clean Ti(0001) surface, surface Ti atom (bonded to 9 Ti, and to O and C of the adsorbate; level with the adsorbate-free surface's top heavy atom; one of 2 alike) beside reacted HCOOH (split into CHO2 (on Ti) and H (on Ti)), coverage 0.84 per nm²; PBEsol ΔSCF on r2SCAN+rVV10 geometries (remark: its lab check passed, but had no case like this; other products may be lower); Ti 2p3/2 core-level binding energy (CLBE, Fermi-level reference, aligned to one measured peak) 453.78 eV; Ti 2p3/2 core-level shift with respect to the substrate line 0.04 eV
hydroxylated anatase TiO2(001), with 4.7 terminal OH per nm², Ti atom (in C11H18OTi; bonded to O and 5 C, and to 2 O of the surface) of the adsorbed product of the step O-H* + O-Ti(C5Me5)(OMe)2* → (O)2Ti(C5Me5)(OMe)* + MeOH (earlier: Ti(C5Me5)(OMe)3 binds at O-H and loses OMe as MeOH), coverage 0.78 per nm²; r2SCAN ΔSCF on r2SCAN+rVV10 geometries (remark: its lab check passed, but had no case like this; the real surface's full reconstruction is left out; its calibration, in a metal, may not carry over; the product may have lower forms; less sure for a transition metal in a compound); EB(Ti 2p3/2) (adsorbate-free surface E_vac = 0, calibrated to one experimental line) 462.22 eV
bare TiN(111), ending in Ti, surface Ti atom (bonded to 3 N, and to O and Ru of the adsorbate; 0.2 Å above the adsorbate-free surface's top heavy atom) beside reacted RuO4 (split into Ru (on Ti) and 4 × O (on Ti)), coverage 1.08 per nm²; PBEsol ΔSCF on r2SCAN+rVV10 geometries (remark: its lab check passed, but had no case like this; its calibration, in a metal, may not carry over; other products may be lower); Ti 2p3/2 core-level binding energy (CLBE, Fermi-level reference, aligned to one measured peak) 454.63 eV
clean C54-TiSi2(001), surface Ti atom (bonded to 8 Si, and to F of the adsorbate; level with the adsorbate-free surface's top heavy atom) beside intact adsorbed CF3, coverage 0.64 per nm²; r2SCAN ΔSCF on r2SCAN+rVV10 geometries (remark: its lab check passed, but had no case like this; the thin slab distorts; the surface is metastable, as it has a lower form; its calibration, in a metal, may not carry over); Ti 2p3/2 core-level binding energy (CLBE, Fermi-level reference, aligned to one measured peak) 453.95 eV
TiN(001)/a-HfO2/TiN(001) MIM structure, Ti atom (bonded to 5 N at 2.03 to 2.12 Å; 2.2 Å from the defect's centre; 2.1 Å into the electrode from the electrode's other outer plane) at an N vacancy (4.2 Å into the electrode from the electrode's outer plane) in a stack; r2SCAN ΔSCF (remark: atoms' shifts narrowly missed their lab check; one small model of the interface; the stack has a lower, rebuilt form); Ti 2p3/2 core-electron binding energy (CEBE) from the Fermi level, with one-line calibration to experiment 454.80 eV; shift in the titanium 2p binding energy from its average in the interior of the electrode in the structure without the defect -0.38 eV